Computed values

According to PBEsol, Ti3Pb (P63/mmc) has a N(E) within ~0.2 eV of E_F of 1.170 states/eV per atom. At the PBEsol level, the (001) surface of baddeleyite-type TiO2 (P21/c) (7.4 Å film) shows an EA of 4.8 eV. Experiment gives TiO2 (rutile, P42/mnm) an electron affinity of 3.9 eV (approximate).